DFT results

Task: estimate the r2SCAN+rVV10 result for the band of the umbrella of CH3 bonded to N (mixed with the antisymmetric deformation of CH3 bonded to N; 6 modes per cell) at the reacting site after the step La-O-H* + Hf(NMe2)4 → La-O-Hf(NMe2)3* + HNMe2 (earlier: LaCp3 binds at O-H and loses Cp as CpH, then H2O replaces the grafted group's Cp with OH, releasing CpH (twice)) on α-cristobalite SiO2(101) with 4.9 single silanols per nm² (1.6 nm² cell) (remark: such values missed their lab check in r2SCAN+rVV10; other bonds also changed, which the equation doesn't show; the product may have lower forms).
Answer: harmonic wavenumber of the band's lowest mode 1423 cm-1 and harmonic wavenumber of the band's highest mode 1458 cm-1